{"formula": "AlBrI2", "sg": "Cm", "xc": "RS-DDH", "theoretical electronic band gap [eV]": 4.4}
{"formula": "GdRbO2", "sg": "R-3m", "xc": "HSE12s", "maximum local spin moment [μB]": 6.965}
{"formula": "AlSc2In", "sg": "Pmmm, no. 47", "xc": "MACE-MPA-0 (machine-learned potential)", "compression modulus [GPa]": 67}
{"formula": "ZnGa4P4S", "sg": "R3m, no. 160", "case": "+1.5% biaxial strain parallel to (11-20), zero out-of-plane strain", "xc": "r2SCAN meta-GGA", "average nearest-neighbour interatomic distance [Å]": 2.358, "minimum first-shell coordination distance d_min of S [Å]": 2.340, "longest center-to-vertex distance in the S coordination polyhedron [Å]": 2.423}
{"formula": "SbSCl", "sg": "P3m1", "xc": "HSE06+D3(BJ)", "theoretical electronic band gap [eV]": 1.8}
{"formula": "Ta2CuAl5", "sg": "P4/mmm", "xc": "GGA-PBEsol", "density of states N(E) averaged over approximately EF ± 0.2 eV [states/eV per atom]": 0.523, "shear modulus (VRH average) [GPa]": 85.26, "polycrystalline Young's modulus (Hill) [GPa]": 212.9, "elastic constant C11 [GPa]": 210.9, "elastic constant C12 [GPa]": 139.9, "elastic constant C13 [GPa]": 78.33}
{"formula": "Pb4S2SeTe", "sg": "Cm, no. 8", "xc": "GGA-PBEsol", "theoretical minimum direct band gap [eV]": 0.992}
{"formula": "Hg2SnGeP4", "sg": "I-4, no. 82", "xc": "PBEsol+D3(BJ)", "formation enthalpy [eV per atom]": 0.0}
{"formula": "RuPdO2", "sg": "R-3m, no. 166", "xc": "HISS+SOC", "density of states N(E) averaged over approximately EF ± 0.2 eV [states/eV per atom]": 0.691, "Fermi velocity averaged over the Fermi surface [10⁵ m/s]": 2.484}
{"formula": "pseudowollastonite-type SrSiO3", "case": "+3.6% equibiaxial strain in (001)", "xc": "DD-r2SCANH", "theoretical minimum direct band gap [eV]": 8.432}
{"formula": "IrPt5Ni3", "sg": "P31m, no. 157", "xc": "HSE06 hybrid DFT", "V/N [Å³/atom]": 14}
{"formula": "Sc2InAlN4", "sg": "Pm, no. 6", "case": "+1% axial strain in the [010] direction", "xc": "HSE06 hybrid DFT", "theoretical minimum direct band gap [eV]": 3.236}
{"formula": "3R-NbS2", "case": "-0.5% equibiaxial strain in (0001)", "xc": "r2SCAN+D3(BJ)", "density of states N(E) averaged over approximately EF ± 0.2 eV [states/eV per atom]": 0.902, "Fermi velocity averaged over the Fermi surface [10⁵ m/s]": 2.240, "strain energy [meV/atom]": 0.750, "average in-plane normal stress (+ tensile, − compressive) [GPa]": -1.310}
{"formula": "WIr3", "sg": "Pm-3m", "xc": "GGA-PBEsol", "intrinsic resistivity at 300 K [μΩ-cm]": 17}
{"formula": "normal spinel Mg2SnO4", "xc": "SOGGA11", "theoretical electronic band gap [eV]": 2.4}
{"formula": "BaPd", "sg": "P63/mmc, no. 194", "xc": "r2SCAN+rVV10", "V/N [Å³/atom]": 30}
{"formula": "Au4AgSn3", "sg": "Pmm2, no. 25", "xc": "optPBE-vdW", "V/N [Å³/atom]": 23}
{"formula": "NaLi3B2F10", "sg": "C2/m, no. 12", "case": "+1% biaxial strain parallel to (001), zero out-of-plane strain", "xc": "r2SCAN meta-GGA", "softest optical mode frequency at q = 0 (negative if unstable) [cm^-1]": 44.41}
{"formula": "Ca2PtO4", "sg": "Cmmm", "xc": "GGA-PBEsol", "effective mass of electrons [m_e]": 1.21}
{"formula": "InGa3P2Sb2", "sg": "P-4m2", "case": "-2% biaxial strain in the (001) plane", "xc": "PET-MAD-S 1.6 (machine-learned potential)", "softest optical mode frequency at q = 0 (negative if unstable) [cm^-1]": 54.91}
{"formula": "MoCo5", "sg": "P-62m", "xc": "GGA-PBEsol", "V/N [Å³/atom]": 11}
{"formula": "K3In2Br5", "sg": "I4/mmm, no. 139", "case": "[110], [001] shear strain component = +2.25%", "xc": "HSE06 hybrid DFT", "average nearest-neighbour interatomic distance [Å]": 3.332, "minimum first-shell coordination distance d_min of K [Å]": 3.327, "longest center-to-vertex distance in the K coordination polyhedron [Å]": 3.344}
{"formula": "Sc4Co", "sg": "I4/m", "case": "-0.5% biaxial strain in the (100) plane", "xc": "GGA-PBEsol", "softest optical mode frequency at q = 0 (negative if unstable) [cm^-1]": 87.27}
{"formula": "Al3Ga2Sb2As3", "sg": "Cm, no. 8", "case": "-0.5% equibiaxial strain in (001)", "xc": "PET-OMAD-S (machine-learned potential)", "V/N [Å³/atom]": 25}
{"formula": "Sc2InGaN4", "sg": "P2/m, no. 10", "xc": "GGA-PBEsol", "V/N [Å³/atom]": 11}
{"formula": "MgCdO2", "sg": "R3m, no. 160", "xc": "M05-2X", "theoretical electronic band gap [eV]": 5.2}
{"formula": "Tl3VSe4", "sg": "I-43m, no. 217", "case": "+4.5% biaxial strain parallel to (111), zero out-of-plane strain", "xc": "r2SCAN meta-GGA", "softest optical mode frequency at q = 0 (negative if unstable) [cm^-1]": 20.32, "one-third of the trace of the high-frequency dielectric tensor": 7.271, "direction-averaged n(0)": 2.696}
{"formula": "Ba2PtO4", "sg": "Cmmm, no. 65", "xc": "r2SCAN meta-GGA", "remark": "without LO-TO splitting", "highest-frequency Γ mode without LO–TO splitting [cm^-1]": 521}
{"formula": "IrGaS", "sg": "Pmn21, no. 31", "xc": "HSE06 hybrid DFT", "theoretical electronic band gap [eV]": 1.3}
{"formula": "Heusler NbRu2Al", "case": "+1.5% biaxial strain parallel to (001), zero out-of-plane strain", "xc": "HSE06 hybrid DFT", "strain energy [meV/atom]": 12.16, "average in-plane normal stress (+ tensile, − compressive) [GPa]": 8.737}
{"formula": "CuNiGe3O8", "sg": "Cm, no. 8", "xc": "r2SCAN meta-GGA", "formation enthalpy [eV per atom]": -1.5}
{"formula": "Ag2InGaTe4", "sg": "I-42m, no. 121", "xc": "GGA-PBEsol", "elastic constant C44 [GPa]": 21.55, "Poisson's ratio (Voigt–Reuss–Hill average)": 0.352, "longitudinal sound speed in the polycrystalline material [km s⁻¹]": 3.345, "polycrystalline transverse sound velocity [km s⁻¹]": 1.598, "θD^el [K]": 169.6}